V3NiB5 [No. 63] | r2SCAN | bulk resistivity at room temperature 33.2 μΩ·cm
TbNiC2 [No. 38] | r2SCAN | bulk resistivity at room temperature 67.2 μΩ·cm
rock-salt HfC | r2SCAN | bulk resistivity at room temperature 13.0 μΩ·cm [experiment: resistivity = 45 μΩ cm (rock salt)]
KCu3AuTe2 [No. 129] | r2SCAN | bulk resistivity at room temperature 47.7 μΩ·cm
Ni3AlTe2 [No. 194] | r2SCAN | bulk resistivity at room temperature 23.4 μΩ·cm
MgTiB4 [No. 191] | PBEsol | bulk resistivity at room temperature 7.6 μΩ·cm
Rb3Zn4As4Br [No. 123] | r2SCAN | bulk resistivity at room temperature 33.4 μΩ·cm
Lu2Cu3Zn8Al6 [No. 166] | r2SCAN | bulk resistivity at room temperature 14.6 μΩ·cm
V3MoN4 [P-6m2] | PBEsol | bulk resistivity at room temperature 9.6 μΩ·cm
Sc3ReC4 [No. 71] | r2SCAN | bulk resistivity at room temperature 33.7 μΩ·cm
DyCuAu [No. 107] | PBEsol | bulk resistivity at room temperature 13.8 μΩ·cm
Dy2MgGe2 [No. 127] | PBEsol | bulk resistivity at room temperature 40.6 μΩ·cm
Cu7AuAl16 [No. 225] | r2SCAN | bulk resistivity at room temperature 6.1 μΩ·cm
Y2Au3Al5 [No. 36] | r2SCAN | bulk resistivity at room temperature 31.9 μΩ·cm
HfGe2 [Fddd] | r2SCAN | bulk resistivity at room temperature 14.3 μΩ·cm [experiment: HfGe2 (Cmcm): resistivity = 58.7 μΩ cm]
Os2Al3 [No. 139] | r2SCAN | bulk resistivity at room temperature 13.4 μΩ·cm
TiAg2C [I4/mmm] | r2SCAN | bulk resistivity at room temperature 11.2 μΩ·cm
Ca3MgO [No. 221] | r2SCAN | bulk resistivity at room temperature 16.4 μΩ·cm
Pd5B2 [No. 15] | r2SCAN | bulk resistivity at room temperature 19.2 μΩ·cm [experiment: resistivity = 26 μΩ cm (293 K)]
TiVB2 [No. 38] | PBEsol | bulk resistivity at room temperature 12.6 μΩ·cm
CaNiCuP2 [No. 119] | PBEsol | bulk resistivity at room temperature 12.2 μΩ·cm
PdGaO2 [No. 166] | r2SCAN | bulk resistivity at room temperature 5.9 μΩ·cm
CsPt10As3 [Amm2] | r2SCAN | bulk resistivity at room temperature 45.8 μΩ·cm
Nb3Tc4Ga2 [I4/mmm] | PBEsol | bulk resistivity at room temperature 16.6 μΩ·cm